Calculated properties

| compound | symmetry | theory | result |
|---|---|---|---|
| RbRhSe2 | R-3m, no. 166 | MACE-MPA-0 (machine-learned potential) | elastic constant C44 23.44 GPa; Poisson's ratio (Hill average) 0.283; longitudinal speed of sound in a polycrystal 3.749 km/s; transverse speed of sound in a polycrystal 2.063 km/s; elastic Debye temperature 234.4 K |
| Ba2AgP | R-3m, no. 166 | PET-OMat-S+D3(BJ) (machine-learned potential) | elastic constant C44 15.94 GPa; Poisson's ratio (Hill average) 0.279; longitudinal speed of sound in a polycrystal 2.937 km/s; transverse speed of sound in a polycrystal 1.626 km/s; elastic Debye temperature 160.8 K |
| CaSnS2 | P4/mmm, no. 123 | PET-MAD-S 1.6 (machine-learned potential) | elastic constant C44 19.01 GPa; Poisson's ratio (Hill average) 0.279; longitudinal speed of sound in a polycrystal 5.050 km/s; transverse speed of sound in a polycrystal 2.798 km/s; elastic Debye temperature 321.3 K |
| RuRhInSn | F-43m, no. 216 | optB88-vdW | elastic constant C44 44.45 GPa; Poisson's ratio (Hill average) 0.375; longitudinal speed of sound in a polycrystal 4.360 km/s; transverse speed of sound in a polycrystal 1.952 km/s; elastic Debye temperature 252.6 K |
| CuTiF6 | Fm-3m, no. 225 | PBEsol | elastic constant C44 20.47 GPa; largest spin moment on one atom 0.781 μB; Poisson's ratio (Hill average) 0.398; longitudinal speed of sound in a polycrystal 6.111 km/s; transverse speed of sound in a polycrystal 2.516 km/s; elastic Debye temperature 348.9 K |
| InAl4SbAs4 | R3m | PET-OMAD-S (machine-learned potential) | elastic constant C44 27.75 GPa; Poisson's ratio (Hill average) 0.281; Vickers hardness (empirical estimate) 4.660 GPa; longitudinal speed of sound in a polycrystal 4.878 km/s; transverse speed of sound in a polycrystal 2.692 km/s; elastic Debye temperature 304.9 K |
| Eu3Mg2Cu2P4 | P-3m1, no. 164 | MACE-MPA-0 (machine-learned potential) | elastic constant C44 45.38 GPa; Poisson's ratio (Hill average) 0.226; longitudinal speed of sound in a polycrystal 4.747 km/s; transverse speed of sound in a polycrystal 2.825 km/s; elastic Debye temperature 339.6 K |
| ordered Cd0.2Hg0.8Se0.4Te0.6 | I-4m2, no. 119 | PBEsol | elastic constant C44 18.83 GPa; Poisson's ratio (Hill average) 0.364; longitudinal speed of sound in a polycrystal 2.894 km/s; transverse speed of sound in a polycrystal 1.340 km/s; elastic Debye temperature 141.3 K |
| YCuNiGe2 | I-4m2, no. 119 | PET-OMat-S (machine-learned potential) | elastic constant C44 59.23 GPa; Poisson's ratio (Hill average) 0.303; longitudinal speed of sound in a polycrystal 4.956 km/s; transverse speed of sound in a polycrystal 2.635 km/s; elastic Debye temperature 344.1 K |
| ordered AlP0.8As0.2 | I-4m2, no. 119 | PET-OMAD-S (machine-learned potential) | elastic constant C44 53.99 GPa; Poisson's ratio (Hill average) 0.279; Vickers hardness (empirical estimate) 6.239 GPa; longitudinal speed of sound in a polycrystal 7.133 km/s; transverse speed of sound in a polycrystal 3.950 km/s; elastic Debye temperature 475.4 K |
| Ca2HgNP | P4/mmm, no. 123 | PET-OMAD-S (machine-learned potential) | elastic constant C44 40.20 GPa; Poisson's ratio (Hill average) 0.249; longitudinal speed of sound in a polycrystal 4.839 km/s; transverse speed of sound in a polycrystal 2.798 km/s; elastic Debye temperature 344.8 K |
| RbScTe2 | P-3m1 | PET-OMAD-S (machine-learned potential) | elastic constant C44 19.54 GPa; Poisson's ratio (Hill average) 0.253; longitudinal speed of sound in a polycrystal 3.409 km/s; transverse speed of sound in a polycrystal 1.962 km/s; elastic Debye temperature 202.0 K |
| In3Ga2AlAs6 | P-4m2 | PBEsol | elastic constant C44 42.00 GPa; Poisson's ratio (Hill average) 0.277; Vickers hardness (empirical estimate) 4.870 GPa; longitudinal speed of sound in a polycrystal 4.461 km/s; transverse speed of sound in a polycrystal 2.479 km/s; elastic Debye temperature 279.9 K |
| La3Ag | P4/mmm, no. 123 | PET-OMat-S (machine-learned potential) | elastic constant C44 25.43 GPa; Poisson's ratio (Hill average) 0.269; longitudinal speed of sound in a polycrystal 2.673 km/s; transverse speed of sound in a polycrystal 1.502 km/s; elastic Debye temperature 156.6 K |
| BeOsSn | I4mm | N12 | elastic constant C44 138.9 GPa; Poisson's ratio (Hill average) 0.237; longitudinal speed of sound in a polycrystal 5.185 km/s; transverse speed of sound in a polycrystal 3.043 km/s; elastic Debye temperature 415.0 K |
| RuAl5 | P-3m1, no. 164 | PET-OMat-S (machine-learned potential) | elastic constant C44 31.93 GPa; Poisson's ratio (Hill average) 0.332; longitudinal speed of sound in a polycrystal 5.979 km/s; transverse speed of sound in a polycrystal 3.002 km/s; elastic Debye temperature 399.6 K |